Calculated properties

With transition-state theory on r²SCAN+rVV10, we obtain for the reaction Zr-O + NH3 → Zr-NH2 + H-O of one molecule with one Zr-O bond in amorphous Zr$_{2}$Al$_{2}$O$_{7}$ network (for a single typical 2.17 Å bond, target Zr 7-fold coordinated by O, leaving O attached to 1 Al and 2 Zr at 97° and 107° to the bond) (remark: not checked against measurements; a learned potential made the glass; other bonds change too; may be several orders of magnitude too high; the search is unsure in glasses with a metal; rough, as the saddle's unstable mode wasn't resolved; the attacked bond doesn't fully break; no tunnelling or back reaction) a log₁₀ of the pseudo-first-order rate constant per bond in s⁻¹, in equilibrium with gas at 1 bar and 25 °C of -56.3.
Calculations on the reaction Al-N + NH3 → Al-NH2 + H-N of one molecule with one Al-N bond in amorphous Al$_{3}$O$_{3}$N network (at a representative 1.91 Å Al–N bond, with the attacked Al coordinated by 1 O and 3 N, and the leaving N by 4 Al at 87°, 113° and 114° to that bond) with transition-state theory on r²SCAN+rVV10 (remark: not checked against measurements; a learned potential made the glass; other bonds change too; may be several orders of magnitude too high; the search is unsure in glasses with a metal; the attacked bond doesn't fully break; no tunnelling or back reaction) yield a log₁₀ of the pseudo-first-order rate constant per bond in s⁻¹, in equilibrium with gas at 1 bar and 25 °C of -52.7.
Calculations on the reaction Hf-O + NH3 → Hf-NH2 + H-O of one molecule with one Hf-O bond in amorphous Hf$_{2}$Si$_{2}$O$_{5}$N$_{2}$ network (at one representative 2.33 Å Hf–O bond, attacked Hf coordinated by 5 O and 2 N, leaving O by 1 Si and 2 Hf at 87° and 108° to that bond) with transition-state theory on r²SCAN+rVV10 (remark: not checked against measurements; a learned potential made the glass; other bonds change too; may be several orders of magnitude too high; the search is unsure in glasses with a metal; the attacked bond doesn't fully break; no tunnelling or back reaction) yield a log₁₀ of the pseudo-first-order rate constant per bond in s⁻¹, in equilibrium with gas at 1 bar and 25 °C of -22.2.
With transition-state theory on r²SCAN+rVV10, we obtain for the reaction Zn-O + NH3 → Zn-NH2 + H-O of one molecule with one Zn-O bond in amorphous InGaZnO$_{4}$ network (for cleavage of one typical 1.97 Å bond between the Zn under attack (bound to 5 O) and the departing O (bound to 1 Zn and 3 In, at 92°, 115° and 139° to that bond)) (remark: not checked against measurements; a learned potential made the glass; other bonds change too; may be several orders of magnitude too high; the search is unsure in glasses with a metal; the attacked bond doesn't fully break; no tunnelling or back reaction) a log₁₀ of the pseudo-first-order rate constant per bond in s⁻¹, in equilibrium with gas at 1 bar and 25 °C of -26.0.
With transition-state theory on r²SCAN+rVV10, we obtain for the reaction W-O + H2O → W-OH + H-O of one molecule with one W-O bond in amorphous WO$_{3}$ network (for one representative 1.94 Å W–O bond, attacked W coordinated by 6 O, leaving O by 2 W, W–O–W angle 121°) (remark: not checked against measurements; a learned potential made the glass; other bonds change too; its cells are open ones, with large voids; may be several orders of magnitude too high; the search is unsure in glasses with a metal; the highest of 2 saddles; rough, as the saddle's unstable mode wasn't resolved; a higher saddle may lie on the way; no tunnelling or back reaction) a log₁₀ of the pseudo-first-order rate constant per bond in s⁻¹, in equilibrium with gas at 1 bar and 25 °C of -13.0.
With transition-state theory on r²SCAN+rVV10, we obtain for the reaction Zn-O + CH3OH → Zn-OCH3 + H-O of one molecule with one Zn-O bond in amorphous Zn2SiO4 (at one 1.97 Å bond picked as typical, with the attacked Zn bonded to 4 O, and the leaving O to 1 Si and 2 Zn at angles of 117° and 130° to the bond) (remark: not checked against measurements; a learned potential made the glass; other bonds change too; the search is unsure in glasses with a metal; rough, as the saddle's unstable mode wasn't resolved; leaves out any barrier to the bond's final parting; includes a lasting rearrangement of the glass; no tunnelling or back reaction) a log₁₀ of the pseudo-first-order rate constant per bond in s⁻¹, in equilibrium with gas at 1 bar and 400 °C of -14.5 and a log₁₀ of the pseudo-first-order rate constant per bond in s⁻¹, in equilibrium with gas at 1 bar and 900 °C of -6.9.
Calculations on the reaction Hf-O + CH3OH → Hf-OCH3 + H-O of one molecule with one Hf-O bond in amorphous HfSiO4 (at one 2.19 Å bond picked as typical, with the attacked Hf bonded to 7 O, and the leaving O to 1 Si and 2 Hf at angles of 87° and 136° to the bond) with transition-state theory on r²SCAN+rVV10 (remark: not checked against measurements; a learned potential made the glass; other bonds change too; may be several orders of magnitude too high; the search is unsure in glasses with a metal; the attacked bond doesn't fully break; no tunnelling or back reaction) yield a log₁₀ of the pseudo-first-order rate constant per bond in s⁻¹, in equilibrium with gas at 1 bar and 25 °C of -36.0.
With transition-state theory on r²SCAN+rVV10, we obtain for the reaction Ti-O + NH3 → Ti-NH2 + H-O of one molecule with one Ti-O bond in amorphous SrTiO$_{3}$ network (at one 1.92 Å bond picked as typical, with the attacked Ti bonded to 5 O, and the leaving O to 3 Ti and 2 Sr at angles of 84°, 92°, 102° and 114° to the bond) (remark: not checked against measurements; a learned potential made the glass; other bonds change too; may be several orders of magnitude too high; the search is unsure in glasses with a metal; the attacked bond doesn't fully break; no tunnelling or back reaction) a log₁₀ of the pseudo-first-order rate constant per bond in s⁻¹, in equilibrium with gas at 1 bar and 25 °C of -29.3.